Computed values

We ran r²SCAN on the Pd(3d) photoemission peak of PdNi7Si8 in P-1, triclinic (reference: palladium, in space group 225) and found that its binding energy from the Fermi level is 337.93 eV, its binding energy shift is 2.85 eV, its initial state part of the shift is 2.10 eV and its screening part of the shift is 0.75 eV.

We ran r²SCAN on the Pt(4f) photoemission peak of Al3Pt2 in P-3m1, trigonal (reference: platinum, in space group 225) and found that its binding energy from the Fermi level is 72.71 eV, its binding energy shift is 1.64 eV, its initial state part of the shift is 0.76 eV and its screening part of the shift is 0.88 eV.

We ran r²SCAN on the S(2p) photoemission peak of Hg5Te4S in R3m, rhombohedral (reference: 2H-TaS2, in space group 194) and found that its binding energy from the Fermi level is 161.36 eV, its binding energy shift is 0.55 eV, its initial state part of the shift is 0.77 eV and its screening part of the shift is -0.23 eV.

When the Co 2p core level of CaCo2P2 in I4/mmm (reference: CoTe2, in space group 164) is calculated with r²SCAN, the binding energy from the Fermi level is 778.39 eV, the binding energy shift is 0.33 eV, the initial state part of the shift is 0.44 eV and the screening part of the shift is -0.11 eV.

We ran r²SCAN on the Sn(3d) photoemission peak of MnSn2 (manganese distannide) in I4/mcm, tetragonal (reference: white tin, in space group 141) and found that its binding energy from the Fermi level is 484.90 eV, its binding energy shift is 0.00 eV, its initial state part of the shift is -0.12 eV and its screening part of the shift is 0.12 eV.

When the Bi(4f) photoemission peak of anti-ThCr2Si2-type BiLa2O2 (reference: bismuth, in space group 166) is calculated with r²SCAN, the binding energy from the Fermi level is 155.73 eV, the binding energy shift is -1.27 eV, the initial state part of the shift is -0.83 eV and the screening part of the shift is -0.44 eV.

We ran HSE on the Se 3d5/2 core level of 1T-PtSe2 in P-3m1 and found that its binding energy from the Fermi level is 54.03 eV.

When the Si(2p) photoemission peak of Ru2Si in Pnma, orthorhombic (reference: silicon, in space group 227) is calculated with r²SCAN, the binding energy from the Fermi level is 99.08 eV, the binding energy shift is 0.29 eV, the initial state part of the shift is 0.41 eV and the screening part of the shift is -0.12 eV.

We ran HSE on the Mo(3d5/2) photoemission peak of MoP (molybdenum phosphide) in P-6m2, hexagonal and found that its binding energy from the Fermi level is 226.83 eV.

When the Ta 4f core level of Ta in P-421m (reference: tantalum, in space group 229) is calculated with r²SCAN, the binding energy from the Fermi level is 21.91 eV, the binding energy shift is 0.31 eV, the initial state part of the shift is 0.22 eV and the screening part of the shift is 0.09 eV.

When the Mn(2p) photoemission peak of Ga5Mn2 in P4/mbm, tetragonal (reference: ferromagnetic MnP, in space group 62) is calculated with r²SCAN, the binding energy from the Fermi level is 638.42 eV, the binding energy shift is -0.28 eV, the initial state part of the shift is -0.56 eV and the screening part of the shift is 0.28 eV.

When the Te(3d5/2) photoemission peak of 1T-zirconium ditelluride is calculated with HSE, the binding energy from the Fermi level is 569.26 eV.

We ran HSE on the Ge(3d5/2) photoemission peak of WYGe3 in P63/mmc, hexagonal and found that its binding energy from the Fermi level is 29.26 eV.

We ran r²SCAN on the Ti(2p) photoemission peak of orthorhombic PdTi martensite (reference: titanium, in space group 194) and found that its binding energy from the Fermi level is 453.97 eV, its binding energy shift is 0.17 eV, its initial state part of the shift is 0.23 eV and its screening part of the shift is -0.06 eV.

We ran HSE on the Rh(3d5/2) photoemission peak of B2 InRh and found that its binding energy from the Fermi level is 304.87 eV.

When the Ti(2p) photoemission peak of γ-CuTi-type AgTi (reference: titanium, in space group 194) is calculated with r²SCAN, the binding energy from the Fermi level is 453.96 eV, the binding energy shift is 0.16 eV, the initial state part of the shift is 0.12 eV and the screening part of the shift is 0.04 eV.